Within r²SCAN+rVV10, the (11-20) surface of wurtzite (P63mc) AlN (with water at a chemical potential of -1.0 eV from a free molecule's energy at 0 K, lowest termination found) (remark: not checked against measurements) is found to have a water coverage of 11.2 H2O per nm².
the (211) surface of antipolar orthorhombic (Pbca) HfO2 (long axis a, with water at a chemical potential of -1.0 eV from a free molecule's energy at 0 K, lowest termination found) was studied in r²SCAN+rVV10 (remark: not checked against measurements), where its water coverage equals 8.9 H2O per nm².